Simulation summary

Pb1 S6 Ta3 (space group #193) (structure optimized with r2SCAN) was studied in r2SCAN+SOC + Boltzmann transport with a constant mean free path (remark: the same calculation in r2SCAN missed its lab check; so anisotropic that a polycrystal's value can lie far from the mean), where its apparent carrier concentration from the magnitude of the mean Hall coefficient at 295 K equals 0.518 ×10²² cm⁻³ and its Hall-effect mobility at 295 K per nm of carrier mean free path equals 3.05 cm2/V·s.

As7 Ca2 Ni12 (space group #174) (structure optimized with r2SCAN) was studied in LAK + Boltzmann transport with a constant mean free path (remark: the same calculation in r2SCAN missed its lab check; the mean Hall coefficient's sign depends on the scattering that is assumed; so anisotropic that a polycrystal's value can lie far from the mean), where its apparent carrier concentration from the magnitude of the mean Hall coefficient at 295 K equals 14.8 ×10²² cm⁻³ and its Hall-effect mobility at 295 K per nm of carrier mean free path equals 0.234 cm2/V·s.

Au4 Ca3 (space group #148) (structure optimized with r2SCAN) was studied in r2SCAN + Boltzmann transport with a constant mean free path (remark: this method missed its lab check; the bands' parts of the mean Hall coefficient nearly cancel, so unequal scattering could change even its sign), where its apparent carrier concentration from the magnitude of the mean Hall coefficient at 295 K equals 2.14 ×10²² cm⁻³ and its Hall-effect mobility at 295 K per nm of carrier mean free path equals 1.28 cm2/V·s.

cubic Laves phase ZrNi2 (structure optimized with r2SCAN) was studied in LAK + Boltzmann transport with a constant mean free path (remark: the same calculation in r2SCAN missed its lab check; the lattice has imaginary phonons at 295 K in one or more functionals; the mean Hall coefficient's sign depends on the scattering that is assumed), where its apparent carrier concentration from the magnitude of the mean Hall coefficient at 295 K equals 8.31 ×10²² cm⁻³ and its Hall-effect mobility at 295 K per nm of carrier mean free path equals 0.614 cm2/V·s.